{"compound": "β-Si₃N₄(0001) functionalized with NH₂ at 6.0/nm² and NH at 6.0/nm²", "system": "band of the symmetric N-H stretch of hydrogen-bonded NH2 bonded to Si (the higher in wavenumber of 2 such; 2 modes per cell) at the reacting site after the step N-MoF5* + N2H4 → N-MoF4(NHNH2)* + HF (earlier: MoF6 binds at N-H and loses F as HF; one surface proton had also moved), 1.5 nm² cell", "method": "rev-vdW-DF2", "remark": "the product may have lower forms", "mean length of the stretching bonds [Å]": 1.021}
{"compound": "H-terminated Si(100)-(2×1) (one H per dimer atom)", "system": "band of the Si-H stretch of SiH bonded to three Si (one mode per cell) at the reacting site before the step Si-H* + HfCl4 → Si-HfCl3* + HCl, 1.2 nm² cell", "method": "rev-vdW-DF2", "mean length of the stretching bonds [Å]": 1.505}
{"compound": "α-cristobalite SiO₂(101) surface with 4.9 single silanol groups per nm²", "system": "band of the O-H stretch of OH bonded to Ru and Si (one mode per cell) at the reacting site after the step O-H* + RuCp2 → O-Ru(C5H5)* + CpH, 1.6 nm² cell", "method": "PBEsol", "remark": "the product may have lower forms", "mean length of the stretching bonds [Å]": 0.973}
{"compound": "otherwise H-covered Ge(001)-2×1", "system": "band of the symmetric Ge-H stretch of GeH3 bonded to Ge (one mode per cell) at the reacting site before the step GeH3* → GeH* + H2(g) (at the two atoms of one dimer (Ge-GeH3 and Ge-H)), 2.6 nm² cell", "method": "rev-vdW-DF2", "mean length of the stretching bonds [Å]": 1.542}
{"compound": "hydroxyl-terminated α-Al₂O₃(0001) (15.3 μ-OH/nm²)", "system": "band of the Hf-O stretch of O bonded to C and Hf (mixed with the motion of the slab's own bonds; one mode per cell) at the reacting site after the step O-H* + Hf(OMe)4 → O-Hf(OMe)3* + MeOH, 1.4 nm² cell", "method": "rev-vdW-DF2", "remark": "the product may have lower forms", "mean length of the stretching bonds [Å]": 2.025}
{"compound": "hydroxylated m-HfO₂(1̄11) (2.3 terminal OH and 2.3 μ-OH per nm²)", "system": "band of the O-C stretch of CH3 bonded to O (the lower in wavenumber of 2 such; 2 modes per cell) at the reacting site after the step O-H* + Hf(OMe)4 → O-Hf(OMe)3* + MeOH, 1.3 nm² cell", "method": "r2SCAN+rVV10", "remark": "the product may have lower forms", "mean length of the stretching bonds [Å]": 1.432, "Cartesian force constant between the bond's two atoms (along the bond) [eV/Å²]": 19.2, "share of the named motion in the band [%]": 66}
{"compound": "hydroxylated MgO(111), with 13.1 bridging OH per nm²", "system": "band of the O-H stretch of OH bonded to three Mg (4 modes per cell) at the reacting site before the step O-H* + SiMe3(NMe2) → O-SiMe3* + HNMe2, 0.9 nm² cell", "method": "PBEsol", "mean length of the stretching bonds [Å]": 0.963}